Computed values

crystal; case; theory; remark; result
amorphous InGaZnO4; "O atom (neighbours Zn at 1.93 Å (which has 4 O), Ga at 1.95 Å (4 O), Zn at 2.11 Å (5 O), In at 2.22 Å (6 O); 3.79 Å from the defect) at interstitial H (charge -1; as H on metal; nearest metals Ga at 1.9 Å, In at 1.9 Å, Ga at 3.2 Å, Ga at 3.2 Å and Ga at 3.4 Å)"; LAK on r2SCAN geometries; "such values missed their lab check; a learned potential made the glass; usually not the lowest form at this charge; includes a lasting rearrangement of the glass"; "quadrupole coupling C_Q of ¹⁷O 1.63 MHz; field-gradient asymmetry η 0.79"
amorphous InGaZnO_x (In/Ga/Zn molar ratio 2/2/1); "O atom (bonded to 4 In; 3.68 Å from the defect) at interstitial H (charge -1; as H on metal; nearest metals Zn at 1.6 Å, In at 2.0 Å, In at 3.3 Å, Ga at 3.4 Å and In at 3.6 Å)"; HSE06 on r2SCAN geometries; "such values missed their lab check; a learned potential made the glass; usually not the lowest form at this charge; includes a lasting rearrangement of the glass"; quadrupole coupling C_Q of ¹⁷O -2.72 MHz
amorphous In-Zn-O with In:Zn = 1:1; "O atom (bonded to 3 In; 2.71 Å from the defect) at an O vacancy holding one H (charge +1; as H on metal; the missing O was bonded to 1 In and 3 Zn; nearest metals Zn at 1.9 Å, Zn at 2.0 Å, Zn at 2.1 Å, Zn at 2.7 Å and In at 3.0 Å)"; HSE06 on r2SCAN geometries; "such values missed their lab check; a learned potential made the glass; includes a lasting rearrangement of the glass"; quadrupole coupling C_Q of ¹⁷O 5.10 MHz